Computed values

According to PBEsol, tetragonal Ni3Pt3Mn2 (P4mm) has a net magnetic moment μ of 1.15 μB/atom.
At the PBEsol level, tetragonal TiMnY2O6 (P4/mmm) shows a net magnetic moment μ of 0.28 μB/atom.
According to PBE+D3(BJ), CrVS4 (P2/m) (-3% biaxial strain in the (001) plane) has a net magnetic moment μ of 0.00 μB/atom.
At the PBEsol level, Mn2AlTaO6 (Fm-3m) (on the lattice of Mg2AlTaO6) shows a net magnetic moment μ of 1.00 μB/atom.